Computed values

Formula, Theory, Remark, "Segregation energy from the Ru lattice interior, most stable bulk site as reference (negative = stable segregation) [eV]"
N diffusion along the symmetric tilt grain boundary of hcp Ru with boundary plane (11-24) and tilt axis [1-100], r2SCAN meta-GGA, this method missed its lab check, -1.80